Computed values

| Formula | Space group | Functional | Remark | Energy relative to the composition-weighted average of MgSiN2 and ZnSiN2 in their Pna21 forms [meV/atom] |
|---|---|---|---|---|
| MgZn3Si4N8 | P1 | PBE+D3(BJ) | doubtful: it includes the strain energy of another functional's geometry | -1.183 |